First-principles data

Formula	Space group	System	Method	Substitutional energy [eV]
FeSi₂	Cmce	substitutional chromium on the iron site (Cr_Fe) (site 2 of 2), substitution level 1/8	DFT-r2SCAN	1.25